DFT results

compound & case & method & remark & effective CN of Ti atoms & max. Ti displacement from ideal site [Å] & max. O displacement from ideal site [Å] & max. F displacement from ideal site [Å] \\
\hline
rutile-structured TiO$_2$ with Al-for-Ti and F-for-O substitutions (2 and 2, respectively, per 8-f.u. supercell) & minimum-energy configuration among those examined, no residual stress, sp. gr. Cm & r2SCAN+rVV10 & not checked against measurements & 5.5 & 0.29 & 0.09 & 0.09 \\